DFT results

crystal & symmetry & functional & remark & result \\
\hline
IrBa$_{2}$H$_{5}$ & I4mm & MACE-MPA-0 (machine-learned potential) & - & VRH shear modulus G 17.23 GPa; modulus of elasticity (Hill average) 44.42 GPa; C$_{11}$ 50.86 GPa; C$_{12}$ 26.32 GPa; C$_{13}$ 23.74 GPa; C$_{33}$ 68.09 GPa \\
LiSbS & P2$_{1}$/m & optB88-vdW & - & VRH shear modulus G 18.42 GPa; modulus of elasticity (Hill average) 45.32 GPa; VRH Poisson's ratio 0.230; longitudinal sound velocity v$_{l}$ (polycrystalline) 3.790 km s⁻¹; transverse wave speed c$_{T}$ in a polycrystalline solid 2.244 km s⁻¹; elastic-constant Debye temperature T$_{D}$ 255.4 K \\
ordered Al$_{0.5}$Ga$_{1.5}$NP & P3m1 & PBEsol & - & VRH shear modulus G 55.72 GPa; modulus of elasticity (Hill average) 143.3 GPa; C$_{11}$ 180.8 GPa; C$_{12}$ 69.29 GPa; C$_{13}$ 65.22 GPa; C$_{33}$ 248.7 GPa \\
P$_{2}$Se$_{3}$ & P$\bar{3}$m1 & rev-vdW-DF2 & - & VRH shear modulus G 22.97 GPa; modulus of elasticity (Hill average) 58.26 GPa; C$_{11}$ 117.7 GPa; C$_{12}$ 30.05 GPa; C$_{13}$ 16.84 GPa \\
Li$_{2}$TeI$_{6}$ & P$\bar{3}$1m & MACE-MPA-0+D3(BJ) (machine-learned potential) & - & VRH shear modulus G 7.35 GPa; modulus of elasticity (Hill average) 18.74 GPa; C$_{11}$ 34.19 GPa; C$_{12}$ 10.25 GPa; C$_{13}$ 5.70 GPa; C$_{33}$ 19.40 GPa \\
Zr2Rh6B & Fm-3m & PET-MAD-S 1.6 (machine-learned potential) & - & VRH shear modulus G 94.28 GPa; modulus of elasticity (Hill average) 246.1 GPa; C$_{11}$ 328.0 GPa; C$_{12}$ 151.9 GPa; C$_{44}$ 98.67 GPa; VRH Poisson's ratio 0.305 \\
AuPt$_{2}$Ba$_{3}$As$_{3}$ & R32 & PET-MAD-S 1.6 (machine-learned potential) & - & VRH shear modulus G 30.04 GPa; modulus of elasticity (Hill average) 77.35 GPa; largest normal-mode wavenumber at the simulation cell's Brillouin-zone center 200.4 1/cm; formation energy referenced to the P$\bar{6}$m2 phases of BaAuAs and BaPtAs -1.055 meV/atom; VRH Poisson's ratio 0.287; longitudinal sound velocity v$_{l}$ (polycrystalline) 3.440 km s⁻¹ \\
AcCsTeSe & R3m & PBEsol & - & VRH shear modulus G 14.15 GPa; modulus of elasticity (Hill average) 36.28 GPa; C$_{11}$ 47.66 GPa; C$_{12}$ 19.76 GPa; C$_{13}$ 16.94 GPa \\
Ir$_{2}$TiSc & Cmmm & MACE-MPA-0 (machine-learned potential) & doubtful: it relaxed to a cell whose proportions differ from the given one's by over 8% & VRH shear modulus G 56.89 GPa; modulus of elasticity (Hill average) 154.8 GPa; VRH Poisson's ratio 0.361; longitudinal sound velocity v$_{l}$ (polycrystalline) 4.581 km s⁻¹; transverse wave speed c$_{T}$ in a polycrystalline solid 2.137 km s⁻¹; elastic-constant Debye temperature T$_{D}$ 284.9 K \\
HfCuGa2 & P4/mmm & PET-OMAD-S (machine-learned potential) & - & VRH shear modulus G 61.36 GPa; modulus of elasticity (Hill average) 156.9 GPa; C$_{11}$ 177.5 GPa; C$_{12}$ 89.07 GPa; C$_{13}$ 82.30 GPa; C$_{33}$ 201.3 GPa \\
TiTa2Mo6 & P-31m & PET-OMat-S (machine-learned potential) & - & VRH shear modulus G 75.96 GPa; modulus of elasticity (Hill average) 204.4 GPa; C$_{11}$ 323.2 GPa; C$_{12}$ 167.6 GPa; C$_{13}$ 178.9 GPa; C$_{33}$ 286.3 GPa \\
Rh$_{7}$Co & Fm$\bar{3}$m & PET-OMat-S (machine-learned potential) & not the ground state & VRH shear modulus G 135.5 GPa; modulus of elasticity (Hill average) 338.2 GPa; C$_{11}$ 351.2 GPa; C$_{12}$ 159.5 GPa; C$_{44}$ 170.9 GPa; VRH Poisson's ratio 0.248 \\
Cu$_{3}$Nb$_{2}$ & Immm & SevenNet-0 (machine-learned potential) & - & VRH shear modulus G 25.56 GPa; modulus of elasticity (Hill average) 72.59 GPa; VRH Poisson's ratio 0.420; longitudinal sound velocity v$_{l}$ (polycrystalline) 4.649 km s⁻¹; transverse wave speed c$_{T}$ in a polycrystalline solid 1.729 km s⁻¹; elastic-constant Debye temperature T$_{D}$ 238.9 K \\
BiLaNa$_{2}$Se$_{4}$ & P2/m & MACE-MPA-0 (machine-learned potential) & - & VRH shear modulus G 18.38 GPa; modulus of elasticity (Hill average) 46.50 GPa; VRH Poisson's ratio 0.265; longitudinal sound velocity v$_{l}$ (polycrystalline) 3.329 km s⁻¹; transverse wave speed c$_{T}$ in a polycrystalline solid 1.883 km s⁻¹; elastic-constant Debye temperature T$_{D}$ 204.3 K \\
ScNbO4 & C2/m & PBEsol & - & VRH shear modulus G 51.72 GPa; modulus of elasticity (Hill average) 140.4 GPa; VRH Poisson's ratio 0.357; longitudinal sound velocity v$_{l}$ (polycrystalline) 7.524 km s⁻¹; transverse wave speed c$_{T}$ in a polycrystalline solid 3.545 km s⁻¹ \\
SnSbO$_{2}$I & I4mm & PBEsol & - & VRH shear modulus G 28.68 GPa; modulus of elasticity (Hill average) 72.38 GPa; C$_{11}$ 112.7 GPa; C$_{12}$ 65.75 GPa; C$_{13}$ 31.17 GPa \\
Mg$_{2}$BaAs$_{2}$ & I4/mmm & PBEsol & - & VRH shear modulus G 23.78 GPa; modulus of elasticity (Hill average) 60.56 GPa; C$_{11}$ 102.6 GPa; C$_{12}$ 13.98 GPa; C$_{13}$ 25.59 GPa \\
In4P3Sb & I-42m & PBEsol & - & VRH shear modulus G 28.53 GPa; modulus of elasticity (Hill average) 73.77 GPa; C$_{11}$ 84.74 GPa; C$_{12}$ 46.66 GPa; C$_{13}$ 46.87 GPa \\
InRbO$_{2}$ & R$\bar{3}$m & PBEsol & - & VRH shear modulus G 48.37 GPa; modulus of elasticity (Hill average) 124.0 GPa; C$_{11}$ 175.4 GPa; C$_{12}$ 71.40 GPa; C$_{13}$ 47.96 GPa \\
RhPtGe & F-43m & PET-OMat-S (machine-learned potential) & - & VRH shear modulus G 65.78 GPa; modulus of elasticity (Hill average) 175.5 GPa; C$_{11}$ 316.2 GPa; C$_{12}$ 105.9 GPa; C$_{44}$ 47.58 GPa; VRH Poisson's ratio 0.334 \\
ordered Hf$_{0.5}$Ti$_{0.5}$Au & P4mm & MACE-MPA-0 (machine-learned potential) & - & VRH shear modulus G 69.59 GPa; modulus of elasticity (Hill average) 183.4 GPa; C$_{11}$ 225.6 GPa; C$_{12}$ 148.6 GPa; C$_{13}$ 135.3 GPa; C$_{33}$ 221.4 GPa \\
MgScCuP2 & P3m1 & PET-MAD-S 1.6 (machine-learned potential) & - & VRH shear modulus G 45.40 GPa; modulus of elasticity (Hill average) 111.3 GPa; C$_{11}$ 165.8 GPa; C$_{12}$ 54.27 GPa; C$_{13}$ 37.58 GPa; C$_{33}$ 73.58 GPa \\
BaCaW2O8 & I-4 & PBEsol & - & VRH shear modulus G 26.45 GPa; modulus of elasticity (Hill average) 70.41 GPa; largest normal-mode wavenumber at the simulation cell's Brillouin-zone center 919.5 1/cm; formation energy referenced to the I41/a phases of CaWO$_{4}$ and BaWO$_{4}$ 32.63 meV/atom; VRH Poisson's ratio 0.331; longitudinal sound velocity v$_{l}$ (polycrystalline) 4.058 km s⁻¹ \\
Pt$_{2}$Ni$_{2}$W & C2/m & PET-OMat-S (machine-learned potential) & - & VRH shear modulus G 93.66 GPa; modulus of elasticity (Hill average) 249.1 GPa; largest normal-mode wavenumber at the simulation cell's Brillouin-zone center 214.1 1/cm; formation energy referenced to the I4/m phases of WNi$_{4}$ and WPt$_{4}$ -31.36 meV/atom; VRH Poisson's ratio 0.330; longitudinal sound velocity v$_{l}$ (polycrystalline) 4.691 km s⁻¹ \\
Al$_{4}$GaRhSc & P4/mmm & PET-MAD-S 1.6 (machine-learned potential) & - & VRH shear modulus G 65.80 GPa; modulus of elasticity (Hill average) 160.1 GPa; C$_{11}$ 207.2 GPa; C$_{12}$ 24.63 GPa; C$_{13}$ 51.97 GPa; C$_{33}$ 175.7 GPa \\
ordered Ge$_{0.75}$Sn$_{0.25}$S$_{0.5}$Se$_{0.5}$ & Cmmm & PBEsol & - & VRH shear modulus G 42.05 GPa; modulus of elasticity (Hill average) 104.0 GPa; VRH Poisson's ratio 0.236; longitudinal sound velocity v$_{l}$ (polycrystalline) 4.756 km s⁻¹; transverse wave speed c$_{T}$ in a polycrystalline solid 2.794 km s⁻¹; elastic-constant Debye temperature T$_{D}$ 331.5 K \\
CdAl4As4S & R3m & PET-OMat-S (machine-learned potential) & - & VRH shear modulus G 34.55 GPa; modulus of elasticity (Hill average) 87.74 GPa; C$_{11}$ 115.4 GPa; C$_{12}$ 39.54 GPa; C$_{13}$ 33.39 GPa; C$_{33}$ 128.2 GPa \\
CuLi$_{5}$O$_{2}$Te & P4/mmm & PBEsol & - & VRH shear modulus G 21.80 GPa; modulus of elasticity (Hill average) 56.85 GPa; C$_{11}$ 85.16 GPa; C$_{12}$ 18.71 GPa; C$_{13}$ 37.57 GPa \\
BiSn$_{2}$Ga$_{2}$Zn$_{2}$Sb$_{5}$ & C2 & PBEsol & - & VRH shear modulus G 22.16 GPa; modulus of elasticity (Hill average) 57.38 GPa; largest normal-mode wavenumber at the simulation cell's Brillouin-zone center 205.1 1/cm; formation energy referenced to the Imm2 phases of ZnGaSnSb$_{3}$ and ZnGaSnBi$_{3}$ 0.259 meV/atom; VRH Poisson's ratio 0.295; longitudinal sound velocity v$_{l}$ (polycrystalline) 3.575 km s⁻¹ \\
PtScP & F$\bar{4}$3m & MACE-MPA-0 (machine-learned potential) & - & VRH shear modulus G 37.48 GPa; modulus of elasticity (Hill average) 103.7 GPa; C$_{11}$ 185.7 GPa; C$_{12}$ 128.3 GPa; C$_{44}$ 44.80 GPa; VRH Poisson's ratio 0.383 \\
In$_{4}$AuAgCa$_{6}$ & I4/mmm & PET-OMat-S (machine-learned potential) & doubtful: it relaxed to a cell whose proportions differ from the given one's by over 8% & VRH shear modulus G 18.98 GPa; modulus of elasticity (Hill average) 48.97 GPa; largest normal-mode wavenumber at the simulation cell's Brillouin-zone center 190.6 1/cm; formation energy referenced to the P4/mmm phases of Ca$_{3}$AgIn$_{2}$ and Ca$_{3}$AuIn$_{2}$ 0.185 meV/atom; VRH Poisson's ratio 0.290; longitudinal sound velocity v$_{l}$ (polycrystalline) 3.553 km s⁻¹ \\
RuTa$_{2}$ & I4/mmm & PET-OMAD-S (machine-learned potential) & - & VRH shear modulus G 70.89 GPa; modulus of elasticity (Hill average) 192.9 GPa; C$_{11}$ 296.4 GPa; C$_{12}$ 224.8 GPa; C$_{13}$ 183.5 GPa; C$_{33}$ 300.7 GPa \\